Calculated properties

## CuAgN2C2O2 (P-1), P-1-type order, 0% pairs of dissimilar atoms
r2SCAN+D3(BJ) results
density: 4.504 g/cm³
mean distance to the nearest neighbour: 1.459 Å
lattice constant a: 5.371 Å
lattice constant b: 6.430 Å
lattice constant c: 6.624 Å

## MgPb3Se2Te2 (Cmmm)
revTPSS results
formation energy: -0.59 eV per atom

## Mg3La3IrPd2 (P-62m)
r2SCAN+rVV10 results
volume: 23.3 Å³ per atom

## Cd6SSe3Te2 (P3m1)
PBEsol results
volume: 23.2 Å³ per atom

## SrNiSn2Ge (I4mm)
PET-OMat-S (machine-learned potential) results
volume: 23.2 Å³ per atom

## K2NaTa3O9 (P-3m1)
MACE-MPA-0 (machine-learned potential) results
shear modulus (Hill average): 109.1 GPa
Young's modulus (Hill average): 272.0 GPa
elastic constant C11: 318.0 GPa
elastic constant C12: 98.39 GPa
elastic constant C13: 120.7 GPa
elastic constant C33: 294.6 GPa

## Li2HgSiS3Se (Cm), Cm order with 50% unlike pairs
HSE06 results
formation energy: -0.91 eV per atom

## TlYbBr3 (Pm-3m)
HSE06 results
remark: 4f levels left out
theoretical smallest direct gap: 4.780 eV
shear modulus (Hill average): 11.34 GPa
Young's modulus (Hill average): 29.34 GPa
elastic constant C11: 54.60 GPa
elastic constant C12: 8.25 GPa
elastic constant C44: 6.72 GPa